We ran HSE06 on the (010) surface of monoclinic Cs2 K2 O4 Os1 in C2/m (9.6 Å film) and found that its calculated energy gap is 1.21 eV.